Relaxed structures from a DFT study of these cases:
- perovskite BaTiO3 with 1 Ca for Ba in 8 formula units; stress-free
- perovskite CaTiO3; stress-free

They can include metastable forms, forms that only their symmetry keeps from distorting, and reference structures, such as a clean host or a free molecule. Many lattices were held, and may come from another functional. Learned potentials proposed many of the starting structures, and made any amorphous part.

A crystal, started in the perovskite structure (Ba7CaTi8O24), relaxed in PBEsol with the lattice free:
{"group": "Cm", "cell": {"a": 11.194, "b": 11.179, "c": 8.026, "beta": 90.29}, "sites": [["Ba", "2a", 0.4983, 0, 0.0064], ["Ba", "2a", 0.4984, 0, 0.5018], ["Ba", "2a", 0.499, 0.5, 0.0063], ["Ba", "4b", 0.2485, 0.2496, 0.5029], ["Ba", "4b", 0.249, 0.2498, 0.0047], ["Ca", "2a", 0.4897, 0.5, 0.5381], ["O", "2a", 0.2502, 0, 0.4924], ["O", "2a", 0.2515, 0, 0.9891], ["O", "2a", 0.2527, 0.5, 0.9905], ["O", "2a", 0.2611, 0.5, 0.4935], ["O", "4b", 0.002, 0.2443, 0.4931], ["O", "4b", 0.0027, 0.2492, 0.9898], ["O", "4b", 0.1255, 0.1215, 0.7396], ["O", "4b", 0.1292, 0.1246, 0.2445], ["O", "4b", 0.1295, 0.3751, 0.7435], ["O", "4b", 0.1303, 0.3759, 0.2495], ["O", "4b", 0.378, 0.1271, 0.744], ["O", "4b", 0.3795, 0.1267, 0.2476], ["O", "4b", 0.3797, 0.3753, 0.2454], ["O", "4b", 0.3817, 0.378, 0.7405], ["Ti", "2a", 0.2422, 0, 0.2633], ["Ti", "2a", 0.243, 0, 0.7578], ["Ti", "2a", 0.2453, 0.5, 0.7599], ["Ti", "2a", 0.2472, 0.5, 0.2633], ["Ti", "4b", 0.4948, 0.2534, 0.2636], ["Ti", "4b", 0.4951, 0.2503, 0.7591]]}

A crystal, started in the perovskite structure (Ba7CaTi8O24), relaxed in r2SCAN+rVV10 with the lattice free:
{"group": "R3m", "cell": {"a": 11.256, "c": 13.855}, "sites": [["Ba", "3a", 0, 0, 0.4972], ["Ba", "9b", 0.0007, 0.5004, 0.9983], ["Ba", "9b", 0.1671, 0.3342, 0.8314], ["Ca", "3a", 0, 0, 0.9822], ["O", "9b", 0.0821, 0.1643, 0.1706], ["O", "9b", 0.0826, 0.1651, 0.6722], ["O", "9b", 0.1632, 0.0816, 0.8422], ["O", "9b", 0.1711, 0.0856, 0.3377], ["O", "18c", 0.0014, 0.2459, 0.0044], ["O", "18c", 0.0034, 0.2536, 0.5048], ["Ti", "3a", 0, 0, 0.2398], ["Ti", "3a", 0, 0, 0.7433], ["Ti", "9b", 0.0044, 0.5022, 0.7417], ["Ti", "9b", 0.1677, 0.3354, 0.5766]]}

A crystal, started in the perovskite structure (Ba7CaTi8O24), relaxed in LDA with the lattice free:
{"group": "Cm", "cell": {"a": 11.078, "b": 11.073, "c": 7.934, "beta": 90.13}, "sites": [["Ba", "2a", 0.4994, 0, 0.0057], ["Ba", "2a", 0.4995, 0, 0.5012], ["Ba", "2a", 0.4999, 0.5, 0.0059], ["Ba", "4b", 0.2495, 0.2497, 0.5022], ["Ba", "4b", 0.2499, 0.2499, 0.004], ["Ca", "2a", 0.4942, 0.5, 0.5385], ["O", "2a", 0.2482, 0, 0.4939], ["O", "2a", 0.2508, 0, 0.991], ["O", "2a", 0.2522, 0.5, 0.9919], ["O", "2a", 0.2594, 0.5, 0.4946], ["O", "4b", 0.0014, 0.2443, 0.4943], ["O", "4b", 0.0019, 0.2492, 0.9915], ["O", "4b", 0.1238, 0.1216, 0.7398], ["O", "4b", 0.1276, 0.1249, 0.245], ["O", "4b", 0.1281, 0.3745, 0.7439], ["O", "4b", 0.1284, 0.3753, 0.2494], ["O", "4b", 0.3763, 0.1264, 0.7444], ["O", "4b", 0.3776, 0.126, 0.2482], ["O", "4b", 0.3781, 0.3753, 0.2456], ["O", "4b", 0.3804, 0.3783, 0.7406], ["Ti", "2a", 0.2448, 0, 0.2618], ["Ti", "2a", 0.2464, 0, 0.757], ["Ti", "2a", 0.2482, 0.5, 0.7582], ["Ti", "2a", 0.25, 0.5, 0.2618], ["Ti", "4b", 0.4975, 0.2531, 0.2619], ["Ti", "4b", 0.4978, 0.2505, 0.7577]]}
